Simulation summary

compound & space group & system & method & result \\
\hline
La$_{3}$Fe$_{2}$O$_{3}$P$_{2}$ & I4/mmm, no. 139 & shear strain of +4.5% between the [100] and [001] directions & r2SCAN & mean distance to the closest neighbouring atom 2.213 Å; shortest P–X distance (X in the first shell) 1.853 Å; largest P–ligand distance in the first coordination shell 1.853 Å \\
Cs$_{2}$MgPbP$_{2}$ & P-4m2, no. 115 & in the unit cell of Cs$_{2}$MgCdP$_{2}$ & r2SCAN & mean distance to the closest neighbouring atom 3.049 Å; mean bond length between the Pb site and its 4 nearest neighbours 2.800 Å \\
Ta2SnO6 & C2/c & -4.5% biaxial strain in the (010) plane, other dimensions held & HSE06 & mean distance to the closest neighbouring atom 1.911 Å; shortest O–X distance (X in the first shell) 1.850 Å; largest O–ligand distance in the first coordination shell 2.108 Å \\
TiGa$_{7}$ & Fm-3m, no. 225 & in the unit cell of TiAl$_{7}$ & r2SCAN & mean distance to the closest neighbouring atom 2.821 Å; mean bond length between the Ga site and its 12 nearest neighbours 2.821 Å \\
CoSn$_{4}$ & Ccce, no. 68 & in the unit cell of AuSn$_{4}$ & PBEsol & mean distance to the closest neighbouring atom 2.752 Å; mean bond length between the Co site and its 8 nearest neighbours 2.763 Å \\
FeCoPI & - & 2D sheet, in-plane strain: +3%, biaxial & r2SCAN & mean distance to the closest neighbouring atom 2.246 Å; vertical distance between the top and bottom atoms 2.569 Å \\
PdAu$_{5}$ & C2/m, no. 12 & in the unit cell of NiAu$_{5}$ & r2SCAN & mean distance to the closest neighbouring atom 2.789 Å; mean bond length between the Pd site and its 12 nearest neighbours 2.845 Å \\
HfTi$_{2}$VO$_{8}$ & C222, no. 21 & +1.6% biaxial strain parallel to (100), zero out-of-plane strain & r2SCAN & mean distance to the closest neighbouring atom 1.966 Å; shortest V–X distance (X in the first shell) 1.938 Å; largest V–ligand distance in the first coordination shell 1.978 Å \\
ferroelectric LiNbO3 & R3c & +2.25% shear strain between [0001] and [11-20] & HSE06 & mean distance to the closest neighbouring atom 1.899 Å; shortest Li–X distance (X in the first shell) 2.032 Å; largest Li–ligand distance in the first coordination shell 2.242 Å \\
CdGeP2 & P-4m2 & on the lattice of CdSnP2 & r2SCAN & mean distance to the closest neighbouring atom 2.514 Å; mean bond length between the Ge site and its 4 nearest neighbours 2.476 Å \\
C2HgN2 & I-42d & +3% shear strain between [110] and [001] & HSE06+D3 & mean distance to the closest neighbouring atom 1.332 Å; shortest N–X distance (X in the first shell) 1.155 Å; largest N–ligand distance in the first coordination shell 1.156 Å \\
ordered Sn$_{0.5}$Ge$_{0.5}$ & Amm2, no. 38 & uniaxially strained by -1.5% along [100], zero transverse strain & r2SCAN & mean distance to the closest neighbouring atom 2.720 Å; shortest Sn–X distance (X in the first shell) 2.744 Å; largest Sn–ligand distance in the first coordination shell 3.509 Å \\
chalcopyrite silver indium diselenide & - & uniaxially strained by +2.4% along [001], zero transverse strain & HSE06 & mean distance to the closest neighbouring atom 2.640 Å; shortest Se–X distance (X in the first shell) 2.621 Å; largest Se–ligand distance in the first coordination shell 2.699 Å \\
Cr$_{3}$GaHfSe$_{8}$ & R3m, no. 160 & ↑↑↓ spin order & PBEsol & mean distance to the closest neighbouring atom 2.463 Å \\
Rb4KNaAs2 & P-6m2 & on the lattice of Rb4KNaSb2 & r2SCAN & mean distance to the closest neighbouring atom 3.612 Å; mean bond length between the As site and its 11 nearest neighbours 3.786 Å \\
Nb2WSi3C6 & P3m1 & +2% uniaxial strain along [1-100], other dimensions held & r2SCAN & mean distance to the closest neighbouring atom 1.961 Å; shortest Si–X distance (X in the first shell) 1.913 Å; largest Si–ligand distance in the first coordination shell 1.961 Å \\
Ni$_{3}$Pd$_{3}$InSn & Pm, no. 6 & +2% biaxial strain parallel to (010), zero out-of-plane strain & r2SCAN & mean distance to the closest neighbouring atom 2.670 Å; shortest In–X distance (X in the first shell) 2.711 Å; largest In–ligand distance in the first coordination shell 2.918 Å \\
alpha-cristobalite germanium oxide & P4$_{1}$2$_{1}$2, no. 92 & shear strain of +1.2% between the [100] and [001] directions & HSE06 & mean distance to the closest neighbouring atom 1.735 Å; shortest Ge–X distance (X in the first shell) 1.734 Å; largest Ge–ligand distance in the first coordination shell 1.739 Å \\
gallium antimonate & C2/m, no. 12 & shear strain of +1.5% between the [010] and [001] directions & r2SCAN & mean distance to the closest neighbouring atom 1.903 Å; shortest Ga–X distance (X in the first shell) 1.819 Å; largest Ga–ligand distance in the first coordination shell 2.228 Å \\
RhCoPtAl & Pmmm, no. 47 & 120° spiral magnetic order & PBEsol & mean distance to the closest neighbouring atom 2.590 Å \\
PbCd4S5 & I4/mmm & on the lattice of PbCd4Se5 & r2SCAN & mean distance to the closest neighbouring atom 2.766 Å; mean bond length between the S site and its 6 nearest neighbours 2.899 Å \\
1T-platinum(IV) sulfide & P-3m1, no. 164 & +3% biaxial strain parallel to (10-10), zero out-of-plane strain & HSE06+D3 & mean distance to the closest neighbouring atom 2.373 Å; shortest S–X distance (X in the first shell) 2.373 Å; largest S–ligand distance in the first coordination shell 2.392 Å \\
Nb2CN & P-3m1 & +1.5% biaxial strain in the (10-10) plane, other dimensions held & r2SCAN & mean distance to the closest neighbouring atom 2.213 Å; shortest C–X distance (X in the first shell) 2.181 Å; largest C–ligand distance in the first coordination shell 2.270 Å \\
Zn$_{2}$SnPbW$_{2}$O$_{12}$ & P-3, no. 147 & in the unit cell of Zn$_{2}$SnGeW$_{2}$O$_{12}$ & PBEsol & mean distance to the closest neighbouring atom 1.929 Å; mean bond length between the Pb site and its 6 nearest neighbours 2.127 Å \\
Fe$_{2}$Pt$_{5}$Ni$_{3}$ & C2/m, no. 12 & uniaxially strained by +2% along [010], zero transverse strain & PBEsol & mean distance to the closest neighbouring atom 2.618 Å; shortest Ni–X distance (X in the first shell) 2.609 Å; largest Ni–ligand distance in the first coordination shell 2.777 Å \\
K$_{6}$AsBi & P-6m2, no. 187 & +1% biaxial strain parallel to (10-10), zero out-of-plane strain & HSE06 & mean distance to the closest neighbouring atom 3.475 Å; shortest Bi–X distance (X in the first shell) 3.481 Å; largest Bi–ligand distance in the first coordination shell 3.996 Å \\
TiFe2Si & Fm-3m & on the lattice of TiFe2Ge & r2SCAN & mean distance to the closest neighbouring atom 2.485 Å; mean bond length between the Si site and its 8 nearest neighbours 2.485 Å \\
MoSi2-type Ti$_{2}$Pd & - & shear strain of +1.5% between the [100] and [001] directions & r2SCAN & mean distance to the closest neighbouring atom 2.718 Å; shortest Pd–X distance (X in the first shell) 2.718 Å; largest Pd–ligand distance in the first coordination shell 2.752 Å \\
CrCo$_{2}$Ge & P4/mmm, no. 123 & +1.6% biaxial strain parallel to (110), zero out-of-plane strain & PBEsol & mean distance to the closest neighbouring atom 2.489 Å; shortest Co–X distance (X in the first shell) 2.489 Å; largest Co–ligand distance in the first coordination shell 3.018 Å \\
Ti$_{4}$Co$_{3}$IrP$_{4}$ & P-43m, no. 215 & in the unit cell of Ti$_{4}$Co$_{3}$IrAs$_{4}$ & HSE06 & mean distance to the closest neighbouring atom 2.416 Å; mean bond length between the P site and its 10 nearest neighbours 2.661 Å \\
Zr$_{4}$NbCN$_{4}$ & R3m, no. 160 & +3.6% biaxial strain parallel to (0001), zero out-of-plane strain & r2SCAN & mean distance to the closest neighbouring atom 2.327 Å; shortest Zr–X distance (X in the first shell) 2.309 Å; largest Zr–ligand distance in the first coordination shell 2.395 Å \\
Ru$_{5}$Co & P2/m, no. 10 & in the unit cell of Fe$_{5}$Co & PBEsol & mean distance to the closest neighbouring atom 2.357 Å; mean bond length between the Ru site and its 8 nearest neighbours 2.441 Å \\